crystal, space group, theory, shortest distance from W to its first shell of neighbours [Å], longest distance from W to its first shell of neighbours [Å]
HfWMo2N4, No. 12, DFT-r2SCAN, 2.186, 2.233
W2Mo2BP, No. 4, DFT-r2SCAN, 2.250, 2.431
WMoPt2, Pm, DFT-r2SCAN, 2.714, 2.933
W2As3, No. 12, DFT-PBE, 2.543, 2.889